AuRb in P63/mmc, (10-10) facet | r²SCAN | surface energy: 0.18 J/m2
CoMn3Pd2 in P4/mmm, (110) facet | r²SCAN | surface energy: 1.79 J/m2
Hf2TaFe8Al in P-4m2, (112) surface | r²SCAN | surface energy: 2.57 J/m2
Mn2OsTc in P4/mmm, (111) facet | r²SCAN | surface energy: 2.64 J/m2